DFT results

Calculations on the (100) facet of SiBAsO6 [C2, No. 5] (against: CdTe) with band alignment (HSE06, as a correction to r2SCAN+rVV10) yield a ΔEc relative to CdTe (HSE06, most stable surface) of -0.13 eV, a HSE06 hole injection barrier from CdTe at the lowest-energy surface of 5.04 eV and a HSE06 limiting barrier height for carriers from CdTe of -0.13 eV.
With band alignment (HSE06, as a correction to r2SCAN+rVV10), we obtain for the (100) surface of Na2Bi2HfTi2O10 [P21/c] (against: CdTe) a ΔEc relative to CdTe (HSE06, most stable surface) of 2.49 eV, a HSE06 hole injection barrier from CdTe at the lowest-energy surface of -0.21 eV and a HSE06 limiting barrier height for carriers from CdTe of -0.21 eV.